Computed values

Q: What does PBEsol give for ordered CdS0.5Se0.5 in #26?
A: The unit-cell edge length a is 4.217 Å, the lattice parameter b is 7.305 Å, the c-axis length is 6.875 Å, the mass density is 5.266 g/cm³, the average distance from each atom to its closest neighbor is 2.555 Å and the shortest nearest-neighbor distance is 2.528 Å.

Q: What does PBE give for monoclinic CoGe in #12 (remark: doubtful: it includes the strain energy of another functional's geometry)?
A: The formation energy per atom is -0.21 eV atom⁻¹.

Task: estimate the PBEsol result for the (010) surface of TlSbSn2O6 in Amm2 (8.6 Å film).
Answer: surface energy per unit area 0.66 J/m2

Task: estimate the PET-OMAD-S+D3(BJ) (machine-learned potential) result for the point defect Ga_In (site 2 of 5) in ordered InP0.2As0.8 in #8 (1 in 15).
Answer: substitutional energy -0.23 eV

Q: What does PBE give for the point defect Ge_N in zinc-blende ScN (1 in 16)?
A: The net spin magnetic moment per cell is 0.999 Bohr magnetons and the largest local magnetic moment (spin contribution) is 0.275 Bohr magnetons.

Task: estimate the PBE result for the (001) rock-salt HfN surface in #225 (6.8 Å film).
Answer: WF 2.35 eV
Experiment gives HfN (Fm-3m) a work function of 3.7 eV.

Q: What does r2SCAN give for the point defect O_N (next to 2 In and 4 Sc) in ordered Sc0.5In0.5N in #123 (1 in 16)?
A: The calculated largest spacing between adjacent energy levels near the Fermi level is 0.852 eV and the calculated electronic gap between occupied and empty levels is 0.000 eV.

Task: estimate the HSE06@PBE result for the (010) Li4SiGeO6 surface in #8 (9.5 Å film).
Answer: calculated energy band gap 5.93 eV